Task: estimate the DFT-r2SCAN result for LiBi2IrO6 (P21/c).
Answer: oxygen 2p occupation number per atom 4.9 and VBM-referenced center of mass of the occupied O 2p partial DOS -3.68 eV

Q: What does DFT-r2SCAN give for HfTiSi2O8 (I-4m2)?
A: The hafnium 5d occupation number per atom is 1.6, the VBM-referenced center of mass of the occupied Hf 5d partial DOS is -3.60 eV, the titanium 3d occupation number per atom is 1.9, the VBM-referenced center of mass of the occupied Ti 3d partial DOS is -3.27 eV, the silicon 3p occupation number per atom is 0.8 and the VBM-referenced center of mass of the occupied Si 3p partial DOS is -4.26 eV.

Q: What does r2SCAN+U give for SrCeScO4 (Cmc21)?
A: The oxygen 2p occupation number per atom is 5.0 and the VBM-referenced center of mass of the occupied O 2p partial DOS is -3.59 eV.

Task: estimate the r2SCAN+rVV10 result for Tl6I5F (C2/m).
Answer: thallium 6s occupation number per atom 1.9, VBM-referenced center of mass of the occupied Tl 6s partial DOS -4.24 eV, thallium 6p occupation number per atom 0.8, VBM-referenced center of mass of the occupied Tl 6p partial DOS -2.58 eV, iodine 5p occupation number per atom 5.2 and VBM-referenced center of mass of the occupied I 5p partial DOS -1.65 eV

Q: What does DFT-r2SCAN give for Au10 Ba1 Bi1 (Pmmm)?
A: The barium 5p occupation number per atom is 6.0, the normalized first moment of the occupied Ba 5p projected density of states about E_F is -13.69 eV, the gold 5d occupation number per atom is 9.8, the normalized first moment of the occupied Au 5d projected density of states about E_F is -4.31 eV, the bismuth 6s occupation number per atom is 2.0 and the normalized first moment of the occupied Bi 6s projected density of states about E_F is -10.92 eV.

Q: What does DFT-r2SCAN give for Al2 Pd3 Y3 (P6_3/mcm)?
A: The yttrium 4d occupation number per atom is 2.0, the normalized first moment of the occupied Y 4d projected density of states about E_F is -2.18 eV, the palladium 4d occupation number per atom is 9.3, the normalized first moment of the occupied Pd 4d projected density of states about E_F is -3.69 eV, the aluminum 3p occupation number per atom is 2.3 and the normalized first moment of the occupied Al 3p projected density of states about E_F is -3.02 eV.

Task: estimate the DFT-r2SCAN result for In1 O1 Y3 (P6_3/mmc).
Answer: yttrium 4d occupation number per atom 1.9, normalized first moment of the occupied Y 4d projected density of states about E_F -2.25 eV, indium 5s occupation number per atom 1.1, normalized first moment of the occupied In 5s projected density of states about E_F -5.91 eV, indium 5p occupation number per atom 2.6 and normalized first moment of the occupied In 5p projected density of states about E_F -1.96 eV

Q: What does r2SCAN+rVV10 give for At3 Ba6 Bi1 Te2 (C2/m)?
A: The barium 5p occupation number per atom is 5.9, the normalized first moment of the occupied Ba 5p projected density of states about E_F is -15.09 eV, the bismuth 6s occupation number per atom is 1.8, the normalized first moment of the occupied Bi 6s projected density of states about E_F is -10.57 eV, the bismuth 6p occupation number per atom is 5.0 and the normalized first moment of the occupied Bi 6p projected density of states about E_F is -2.08 eV.